First-principles data

| formula | symmetry | functional | Voigt–Reuss–Hill shear modulus [GPa] | Hill-averaged Young's modulus [GPa] | highest Γ-point phonon frequency of the simulation cell [cm⁻¹] | mixing enthalpy with respect to Pm Ga<sub>8</sub>Te<sub>5</sub>Se<sub>3</sub> and Pm Ga<sub>8</sub>Te<sub>5</sub>S<sub>3</sub> [meV/atom] | Poisson's ratio ν<sub>H</sub> in the Hill approximation |
|---|---|---|---|---|---|---|---|
| Ga8Te5Se2S | Pm | PET-OMAD-S+D3(BJ) (machine-learned potential) | 19.73 | 49.72 | 308.8 | 1.747 | 0.260 |